We ran HSE06 on r²SCAN geometries on a Ga atom (neighbours O at 1.80, 1.85 and 1.93 Å; nearest metal In at 2.99 Å; 1.68 Å from the defect) with the most spin in its sphere at an O vacancy with one H 2.3 Å away (charge 0; as H on metal; the missing O was bonded to 2 In and 1 Ga; the metals nearest to the vacant site are Ga at 1.7 Å, In at 1.8 Å, In at 2.5 Å, Ga at 2.9 Å and Zn at 3.1 Å) in amorphous In-Ga-Zn oxide (In:Ga:Zn = 2:3:1) (remark: not checked against measurements; a learned potential made the glass; this method's Ga and In couplings were 30 to 70% too small in two measured radicals; the isotropic part lacks core polarization; this form is never the stable one in HSE06) and found that its ⁶⁹Ga isotropic HFC constant is 860 MHz, its principal hyperfine parameter Aii(⁶⁹Ga), smallest by absolute value is 816 MHz, its intermediate-magnitude principal value of the ⁶⁹Ga hyperfine tensor is 818 MHz and its principal value of A(⁶⁹Ga) with the largest magnitude is 945 MHz.
When O_i near the o-Hf0.5Zr0.5O2(100)/a-SiO2 interface (0.4 Å into the orthorhombic Hf0.5Zr0.5O2 from interface 1, bonded to 1 Hf + 2 O at charge +2, bonded to 1 Hf + 1 Si + 1 Zr at charge -2) is calculated with HSE06 hybrid DFT (remark: one site in one model; the defect moves or rebonds away from this site; its depth differs with its charge; this method missed its lab check; includes rebonding), the frozen-geometry +1 → 0 transition level above the valence-band top of orthorhombic Hf0.5Zr0.5O2 is 5.00 eV, the reorganization energy in the final charge state, q = +1 → 0 is 3.60 eV and the ΔQ (+1/0) is 23.9 amu^½ Å.
We ran r2SCAN meta-GGA on an O atom (bonded to 2 In and 1 Ga; 2.89 Å from the defect) at an O vacancy with one H 3.8 Å away (charge -1; as H on metal; the missing O was bonded to 1 Ga and 2 Zn; the metals nearest to the vacant site are In at 1.6 Å, In at 1.8 Å, Zn at 1.9 Å, Zn at 3.5 Å and In at 3.6 Å) in a-InGaZnO (In:Ga:Zn = 5:1:3) (remark: not checked against measurements; a learned potential made the glass; it may ionize in a larger cell; metals trap two of the electrons, and in HSE06 such forms are almost never as stable as charge +1; without the cell's charged background, about 0.2 eV higher per unit of positive charge; with the core hole its sign may differ) and found that its O 1s binding energy shift in the initial-state approximation, relative to the O mean in the pristine film is 0.10 eV and its initial-state ΔBE(O 1s) vs. the same atom without the defect is -0.04 eV.
We ran HSE06+rVV10 on r²SCAN+rVV10 geometries on one V atom on a free-standing octahedral (1T) PtS2 monolayer missing one S atom from its upper face (remark: not checked against measurements; a trap on the path costs more to leave; from below, a trap on the path costs more to leave) and found that its Ea for penetration of the sheet from above, from the landing site is 1.70 eV and its ΔE‡ for upward passage through the sheet, relative to the landing site on the lower face is 1.67 eV.
We ran detailed balance with unit sticking on optB88-vdW//rev-vdW-DF2 on AlCl adsorbed on the Al/Cu-terminated (001) surface of η2-CuAl, indexed with b < c < a (remark: the same calculation in rev-vdW-DF2 missed its lab check on binding energies) and found that its desorption rate constant at 200 °C, log10(k/s⁻¹) is -3.5, its desorption rate constant at 300 °C, log10(k/s⁻¹) is -0.1 and its desorption rate constant at 400 °C, log10(k/s⁻¹) is 2.2.
When the recoil ejection of F from the surface of initially bare Cu(111), then modified (added F: 9.1 per nm²) (kick along the outward normal to the F atom, which has 3 F-Cu bonds to the surface and is outermost, 0.66 nm² cell at 0 K) is calculated with r²SCAN+rVV10 on r²SCAN geometries (remark: the same calculation in r2SCAN missed its lab check on differences between elements' cohesive energies), the frozen-geometry removal energy E_rem of neutral F is 3.86 eV.
We ran DFT-LDA on an α-In2Se3-type monolayer of GaInS3 (S-Ga-S-In-S from the bottom) (polar form = fourfold metal below, reversed form = fourfold metal above, evaluated at the polar form's lattice) (remark: not checked against measurements) and found that its VBM relative to the vacuum level above is -5.831 eV and its E_CBM w.r.t. the vacuum above the top surface is -4.262 eV.
We ran harmonic transition-state theory on rev-vdW-DF2 on the splitting of surface-bound HCOOH into surface-bound CHOH and O on the rhodium (211) surface already carrying 1.7 cyclopentadienyl ligands per square nanometer (slab area 1.78 × 10⁻¹⁴ cm² per cell) (remark: this method missed its lab check on clean surfaces' barriers; the barrier may be too high, as the path starts above the reactants' lowest state; the search may have missed a lower arrangement of the layer; any barrier to entering the layer is left out) and found that its base-10 logarithm of the reaction probability per incident gas molecule at 300 °C, if not blocked by the layer is -5.6.